DFT results

Compound  Case  Method  Remark  A_iso(¹⁷O) [MHz]  Smallest-magnitude principal component of the oxygen-17 hyperfine interaction [MHz]  Principal ¹⁷O HFCC (middle in magnitude) [MHz]  Largest-magnitude ¹⁷O A-tensor principal component [MHz]
a-InGaZnO (In:Ga:Zn = 1:3:2)  O atom (neighbours Ga at 1.85 Å (which has 3 O), Zn at 2.01 Å (4 O), In at 2.05 Å (4 O); 2.82 Å from the defect) at an O vacancy holding one H (charge 0; as H on metal; the missing O was bonded to 2 Ga and 1 Zn; nearest metals Ga at 1.7 Å, Zn at 2.0 Å, Ga at 2.8 Å, Ga at 3.3 Å and Ga at 3.3 Å)  LAK on r2SCAN geometries  not checked against measurements; a learned potential made the glass; it may ionize in a larger cell; this form is never the stable one in HSE06  -72.0  -52.0  -52.0  -112
a-InGaZnO (In:Ga:Zn = 1:1:4)  O atom (neighbours Ga at 1.93 Å (which has 3 O), Ga at 1.93 Å (4 O), Zn at 2.00 Å (5 O), Zn at 2.12 Å (4 O); 2.09 Å from the defect) at an O vacancy (charge +1; the missing O was bonded to 2 Ga and 1 Zn; nearest metals Ga at 1.6 Å, Zn at 1.8 Å, Ga at 2.0 Å, Ga at 3.3 Å and Ga at 3.4 Å)  HSE06 on r2SCAN geometries  not checked against measurements; a learned potential made the glass; it may ionize in a larger cell; this form is never the stable one in HSE06  -79.3  -72.5  -72.7  -92.6
amorphous In-Zn oxide (In:Zn = 1:3)  O atom (neighbours Zn at 1.92 Å (which has 4 O), Zn at 2.02 Å (4 O), Zn at 2.04 Å (4 O), In at 2.16 Å (5 O); 2.46 Å from the defect) at interstitial H (charge 0; as H on metal; nearest metals Zn at 1.8 Å, Zn at 1.8 Å, Zn at 2.4 Å, Zn at 3.0 Å and Zn at 3.1 Å)  DFT-r2SCAN  a learned potential made the glass; the structure isn't a minimum in HSE06; this form is never the stable one in HSE06  -23.7  -6.3  -6.5  -58.3
a-InGaZnO (In:Ga:Zn = 3:1:1)  O atom (neighbours Zn at 2.09 Å (which has 4 O), In at 2.14 Å (4 O), In at 2.15 Å (6 O), In at 2.33 Å (5 O); 2.88 Å from the defect) at an O vacancy (charge +1; the missing O was bonded to 4 In; nearest metals In at 2.1 Å, In at 2.2 Å, In at 2.5 Å, In at 2.6 Å and In at 3.6 Å)  HSE06 on r2SCAN geometries  not checked against measurements; a learned potential made the glass; the structure isn't a minimum in HSE06; this form is never the stable one in HSE06  -35.7  -24.0  -24.3  -58.9
a-InGaZnO (In:Ga:Zn = 3:1:2)  O atom (neighbours Zn at 1.97 Å (which has 4 O), Zn at 2.02 Å (5 O), In at 2.13 Å (3 O), Ga at 2.13 Å (5 O); 3.03 Å from the defect) at an O vacancy (charge +1; the missing O was bonded to 1 In, 2 Ga and 1 Zn; nearest metals In at 1.8 Å, Ga at 2.1 Å, Zn at 2.1 Å, Ga at 2.2 Å and In at 3.8 Å)  LAK on r2SCAN geometries  not checked against measurements; a learned potential made the glass; it may ionize in a larger cell; this form is never the stable one in HSE06  -45.0  -34.8  -35.1  -65.1
reduced-density amorphous InGaZnO4 (ρ = 4.75 g cm⁻³)  O atom (neighbours In at 2.07 Å (which has 5 O), In at 2.15 Å (6 O), In at 2.17 Å (4 O), In at 2.27 Å (6 O); 2.79 Å from the defect) at an O vacancy (charge +1; the missing O was bonded to 3 In; nearest metals In at 2.0 Å, In at 2.2 Å, In at 2.3 Å, Ga at 3.3 Å and Ga at 3.7 Å)  HSE06 on r2SCAN geometries  not checked against measurements; a learned potential made the glass; this form is never the stable one in HSE06  -90.0  -73.0  -74.0  -123
amorphous gallium zinc oxide with an atomic Ga:Zn ratio of 5:1  O atom (neighbours Ga at 1.84 Å (which has 4 O), Ga at 1.89 Å (5 O), Ga at 2.03 Å (5 O); H at 1.88 Å; 1.88 Å from the defect) at interstitial H (charge 0; as H on metal; nearest metals Ga at 2.0 Å, Ga at 2.4 Å, Ga at 2.9 Å, Ga at 3.0 Å and Ga at 3.0 Å)  LAK on r2SCAN geometries  a learned potential made the glass; this form is never the stable one in HSE06  -89.0  -64.0  -64.0  -138
amorphous gallium zinc oxide with an atomic Ga:Zn ratio of 1:2  O atom (neighbours Ga at 1.86 Å (which has 5 O), Zn at 1.91 Å (4 O), Zn at 1.94 Å (4 O); 2.46 Å from the defect) at interstitial H (charge 0; as H on metal; nearest metals Zn at 1.8 Å, Zn at 1.8 Å, Zn at 2.0 Å, Zn at 2.6 Å and Ga at 2.8 Å)  DFT-r2SCAN  a learned potential made the glass; the structure isn't a minimum in HSE06; this form is never the stable one in HSE06  -9.7  3.5  3.6  -36.3
a-InGaZnO (In:Ga:Zn = 1:2:1)  O atom (neighbours Ga at 1.92 Å (which has 4 O), Ga at 1.94 Å (4 O), In at 2.34 Å (5 O), In at 2.38 Å (6 O); 3.14 Å from the defect) at an O vacancy holding two H (charge +1; as H2; the missing O was bonded to 1 In, 1 Ga and 1 Zn; nearest metals Ga at 2.0 Å, Zn at 2.0 Å, In at 2.9 Å, Ga at 3.1 Å and Ga at 3.2 Å)  LAK on r2SCAN geometries  not checked against measurements; a learned potential made the glass; this form is never the stable one in HSE06  -31.6  -22.4  -22.6  -49.7
amorphous Ga2O3  O atom (neighbours Ga at 1.83 Å (which has 4 O), Ga at 1.93 Å (5 O), Ga at 1.96 Å (4 O); 1.99 Å from the defect) at an O vacancy (charge +1; the missing O was bonded to 3 Ga; nearest metals Ga at 1.6 Å, Ga at 1.9 Å, Ga at 2.3 Å, Ga at 3.0 Å and Ga at 3.7 Å)  LAK on r2SCAN geometries  not checked against measurements; a learned potential made the glass; this form is never the stable one in HSE06  -68.2  -58.1  -58.5  -88.1
amorphous Ga-Zn oxide (Ga:Zn = 1:5)  O atom (neighbours Zn at 1.98 Å (which has 4 O), Zn at 2.04 Å (3 O), Zn at 2.06 Å (4 O), Zn at 2.09 Å (4 O); 3.1 Å from the defect) at an O vacancy holding one H (charge 0; as H on metal; the missing O was bonded to 2 Ga and 1 Zn; nearest metals Ga at 1.9 Å, Ga at 2.0 Å, Ga at 2.5 Å, Zn at 2.5 Å and Zn at 3.1 Å)  HSE06 on r2SCAN geometries  not checked against measurements; a learned potential made the glass; this form is never the stable one in HSE06  -93.0  -67.0  -67.0  -145
a-InGaZnO (In:Ga:Zn = 1:3:6)  O atom (neighbours Ga at 1.88 Å (which has 4 O), Ga at 1.91 Å (4 O), Zn at 1.97 Å (3 O); 5.93 Å from the defect) at an O vacancy holding one H (charge 0; as H on metal; the missing O was bonded to 2 Ga and 2 Zn; nearest metals Zn at 1.8 Å, Zn at 2.2 Å, Ga at 2.7 Å, Ga at 3.1 Å and Ga at 3.4 Å)  LAK on r2SCAN geometries  not checked against measurements; a learned potential made the glass; this form is never the stable one in HSE06  -95.0  -85.0  -85.0  -116
amorphous indium zinc oxide with an atomic In:Zn ratio of 2:1  O atom (neighbours Zn at 1.86 Å (which has 4 O), Zn at 1.95 Å (4 O), In at 2.19 Å (6 O); 2.4 Å from the defect) at interstitial H (charge 0; as H on metal; nearest metals Zn at 1.7 Å, In at 2.1 Å, Zn at 3.0 Å, Zn at 3.3 Å and In at 3.4 Å)  HSE06 on r2SCAN geometries  a learned potential made the glass; the structure isn't a minimum in HSE06; this form is never the stable one in HSE06  -38.0  -9.0  -10.0  -95.0
amorphous indium zinc oxide with an atomic In:Zn ratio of 1:1  O atom (neighbours Zn at 1.95 Å (which has 4 O), In at 2.09 Å (5 O), In at 2.11 Å (5 O); 2.64 Å from the defect) at an O vacancy (charge +1; the missing O was bonded to 2 In and 1 Zn; nearest metals In at 1.9 Å, In at 2.0 Å, Zn at 2.1 Å, Zn at 3.4 Å and Zn at 3.4 Å)  DFT-r2SCAN  not checked against measurements; a learned potential made the glass; it may ionize in a larger cell; this form is never the stable one in HSE06  -50.7  -44.1  -44.8  -63.3
amorphous gallium zinc oxide with an atomic Ga:Zn ratio of 2:1  O atom (neighbours Ga at 1.91 Å (which has 3 O), Ga at 1.92 Å (4 O), Ga at 1.92 Å (4 O), Zn at 2.36 Å (4 O); 3.17 Å from the defect) at an O vacancy (charge +1; the missing O was bonded to 2 Ga and 1 Zn; nearest metals Zn at 1.6 Å, Ga at 1.7 Å, Ga at 2.7 Å, Ga at 3.2 Å and Ga at 3.5 Å)  LAK on r2SCAN geometries  not checked against measurements; a learned potential made the glass; this form is never the stable one in HSE06  -34.6  -22.8  -22.9  -58.1
a-InGaZnO (In:Ga:Zn = 1:4:1)  O atom (neighbours Ga at 1.83 Å (which has 3 O), Ga at 1.86 Å (4 O), Zn at 1.99 Å (4 O); 2.99 Å from the defect) at an O vacancy (charge +1; the missing O was bonded to 3 Ga; nearest metals Ga at 1.8 Å, Ga at 2.4 Å, Ga at 2.8 Å, Ga at 2.9 Å and Ga at 3.1 Å)  LAK on r2SCAN geometries  not checked against measurements; a learned potential made the glass; this form is never the stable one in HSE06  -51.2  -39.6  -40.2  -73.9
amorphous indium gallium oxide with an atomic In:Ga ratio of 1:5  O atom (neighbours Ga at 1.83 Å (which has 4 O), Ga at 1.90 Å (4 O), In at 2.16 Å (5 O); 2.46 Å from the defect) at an O vacancy (charge +1; the missing O was bonded to 1 In and 2 Ga; nearest metals Ga at 2.1 Å, In at 2.1 Å, Ga at 2.6 Å, Ga at 2.9 Å and Ga at 3.4 Å)  LAK on r2SCAN geometries  not checked against measurements; a learned potential made the glass; it may ionize in a larger cell; this form is never the stable one in HSE06  -147  -138  -139  -163
amorphous indium gallium oxide with an atomic In:Ga ratio of 2:1  O atom (neighbours In at 2.10 Å (which has 5 O), In at 2.12 Å (3 O), In at 2.21 Å (5 O), In at 2.37 Å (5 O); 4.89 Å from the defect) at an O vacancy holding one H (charge 0; as H on metal; the missing O was bonded to 2 In and 1 Ga; nearest metals Ga at 1.9 Å, In at 2.2 Å, In at 2.3 Å, In at 3.4 Å and In at 3.5 Å)  DFT-r2SCAN  not checked against measurements; a learned potential made the glass; this form is never the stable one in HSE06  -68.0  -54.0  -54.0  -97.0
amorphous indium gallium oxide with an atomic In:Ga ratio of 1:1  O atom (neighbours Ga at 1.81 Å (which has 3 O), Ga at 1.96 Å (5 O), In at 2.19 Å (5 O); 3.11 Å from the defect) at an O vacancy (charge +1; the missing O was bonded to 1 In and 2 Ga; nearest metals Ga at 1.8 Å, Ga at 1.9 Å, In at 2.3 Å, In at 3.5 Å and Ga at 3.6 Å)  LAK on r2SCAN geometries  not checked against measurements; a learned potential made the glass; this form is never the stable one in HSE06  -38.9  -29.1  -29.5  -58.1
amorphous gallium zinc oxide with an atomic Ga:Zn ratio of 1:1  O atom (neighbours Ga at 1.83 Å (which has 2 O), Ga at 1.86 Å (4 O), Ga at 1.93 Å (5 O); 2.95 Å from the defect) at an O vacancy holding one H (charge 0; as H on metal; the missing O was bonded to 2 Ga and 1 Zn; nearest metals Ga at 1.6 Å, Ga at 1.9 Å, Zn at 2.5 Å, Zn at 3.0 Å and Zn at 3.3 Å)  DFT-r2SCAN  not checked against measurements; a learned potential made the glass; this form is never the stable one in HSE06  -41.2  -27.1  -28.2  -68.2
amorphous In-Ga-Zn oxide (In:Ga:Zn = 2:1:1)  O atom (neighbours In at 2.11 Å (which has 4 O), In at 2.16 Å (5 O), In at 2.25 Å (6 O), In at 2.33 Å (6 O); 2.88 Å from the defect) at interstitial H (charge 0; as H on metal; nearest metals In at 1.9 Å, Ga at 2.5 Å, In at 3.0 Å, Zn at 3.2 Å and In at 3.3 Å)  LAK on r2SCAN geometries  a learned potential made the glass; the structure isn't a minimum in HSE06; this form is never the stable one in HSE06  -11.2  2.3  2.7  -38.6
amorphous indium gallium oxide with an atomic In:Ga ratio of 1:2  O atom (neighbours Ga at 1.87 Å (which has 4 O), Ga at 1.98 Å (3 O), Ga at 2.04 Å (5 O), In at 2.40 Å (6 O); 2.9 Å from the defect) at an O vacancy (charge +1; the missing O was bonded to 3 Ga; nearest metals Ga at 1.8 Å, Ga at 2.3 Å, Ga at 2.7 Å, Ga at 2.9 Å and Ga at 3.0 Å)  LAK on r2SCAN geometries  not checked against measurements; a learned potential made the glass; it may ionize in a larger cell; this form is never the stable one in HSE06  -100  -92.0  -92.0  -115
amorphous In-Ga-Zn oxide (In:Ga:Zn = 5:1:6)  O atom (neighbours Zn at 1.97 Å (which has 3 O), Zn at 1.99 Å (4 O), Zn at 2.00 Å (4 O), In at 2.33 Å (6 O); 2.31 Å from the defect) at an O vacancy (charge +1; the missing O was bonded to 4 Zn; nearest metals Zn at 1.8 Å, Zn at 1.8 Å, Zn at 1.9 Å, Zn at 2.1 Å and Ga at 3.4 Å)  LAK on r2SCAN geometries  not checked against measurements; a learned potential made the glass; it may ionize in a larger cell; this form is never the stable one in HSE06  -48.0  -40.6  -41.0  -62.4
amorphous In-Ga-Zn oxide (In:Ga:Zn = 2:1:3)  O atom (neighbours Ga at 1.91 Å (which has 3 O), Zn at 1.95 Å (4 O), Ga at 1.96 Å (5 O), Zn at 2.04 Å (4 O); 2.73 Å from the defect) at an O vacancy (charge +1; the missing O was bonded to 1 In, 1 Ga and 1 Zn; nearest metals Ga at 2.0 Å, Zn at 2.2 Å, In at 2.3 Å, In at 2.9 Å and Zn at 3.2 Å)  LAK on r2SCAN geometries  not checked against measurements; a learned potential made the glass; this form is never the stable one in HSE06  -45.8  -36.9  -37.0  -63.5
amorphous indium zinc oxide with an atomic In:Zn ratio of 5:1  O atom (neighbours Zn at 1.90 Å (which has 4 O), Zn at 2.03 Å (4 O), Zn at 2.05 Å (4 O), In at 2.23 Å (6 O); 2.38 Å from the defect) at interstitial H (charge 0; as H on metal; nearest metals Zn at 1.9 Å, Zn at 2.8 Å, Zn at 3.0 Å, In at 3.0 Å and In at 3.1 Å)  HSE06 on r2SCAN geometries  a learned potential made the glass; this form is never the stable one in HSE06  -43.0  -27.7  -28.1  -73.1
a-InGaZnO (In:Ga:Zn = 2:3:1)  O atom (neighbours Ga at 2.01 Å (which has 5 O), Ga at 2.02 Å (5 O), In at 2.10 Å (4 O), In at 2.25 Å (5 O); 3.41 Å from the defect) at an O vacancy (charge +1; the missing O was bonded to 1 In, 1 Ga and 1 Zn; nearest metals Ga at 1.7 Å, Zn at 2.0 Å, In at 2.1 Å, In at 3.2 Å and Zn at 3.5 Å)  LAK on r2SCAN geometries  not checked against measurements; a learned potential made the glass; this form is never the stable one in HSE06  -49.2  -39.8  -39.9  -68.0
a-InGaZnO (In:Ga:Zn = 2:1:2)  O atom (neighbours Ga at 1.90 Å (which has 5 O), Ga at 1.92 Å (4 O), Zn at 2.11 Å (4 O), Zn at 2.22 Å (5 O); H at 2.15 Å; 2.15 Å from the defect) at interstitial H (charge 0; as H on metal; nearest metals Zn at 1.7 Å, Ga at 2.0 Å, In at 2.9 Å, In at 3.0 Å and Ga at 3.2 Å)  DFT-r2SCAN  a learned potential made the glass; the structure isn't a minimum in HSE06; this form is never the stable one in HSE06  -33.1  -9.4  -10.0  -79.8
amorphous indium gallium oxide with an atomic In:Ga ratio of 3:1  O atom (neighbours Ga at 1.86 Å (which has 3 O), In at 2.21 Å (6 O), In at 2.27 Å (5 O); 3.04 Å from the defect) at an O vacancy (charge +1; the missing O was bonded to 2 In and 1 Ga; nearest metals Ga at 1.8 Å, In at 2.5 Å, In at 2.6 Å, Ga at 2.9 Å and In at 3.6 Å)  HSE06 on r2SCAN geometries  not checked against measurements; a learned potential made the glass; it may ionize in a larger cell; this form is never the stable one in HSE06  -44.8  -33.0  -33.6  -67.9
a-InGaZnO (In:Ga:Zn = 4:2:3)  O atom (neighbours Ga at 1.81 Å (which has 3 O), Zn at 1.98 Å (4 O), In at 2.11 Å (5 O); 3.19 Å from the defect) at an O vacancy (charge +1; the missing O was bonded to 1 In, 1 Ga and 1 Zn; nearest metals Ga at 1.9 Å, Zn at 2.4 Å, In at 2.5 Å, Zn at 2.9 Å and In at 3.5 Å)  DFT-r2SCAN  not checked against measurements; a learned potential made the glass; it may ionize in a larger cell; this form is never the stable one in HSE06  -62.9  -52.4  -53.0  -83.3
a-InGaZnO (In:Ga:Zn = 4:1:1)  O atom (neighbours In at 2.10 Å (which has 4 O), Zn at 2.13 Å (5 O), In at 2.27 Å (6 O), In at 2.29 Å (4 O); 3.31 Å from the defect) at an O vacancy holding one H (charge 0; as H on metal; the missing O was bonded to 2 In, 1 Ga and 1 Zn; nearest metals Zn at 1.9 Å, In at 1.9 Å, Zn at 2.7 Å, In at 2.7 Å and In at 3.5 Å)  LAK on r2SCAN geometries  not checked against measurements; a learned potential made the glass; it may ionize in a larger cell; this form is never the stable one in HSE06  -64.4  -55.0  -55.3  -83.0